## AgC12La20Mn8Sb7 in Fm-3m, #225
PBEsol results
remark: the magnetic order is undecided
total magnetic moment per atom: 0.1 μB per atom